Calculated properties

DD-RSH-CAM gives a Se atom occupying an O lattice site in α-Ga2O3 [R-3c, no. 167] a closest selenium–gallium distance, charge state 0 of 2.23 Å and a displacement of Se from the lattice site in charge state 0 of 0.12 Å.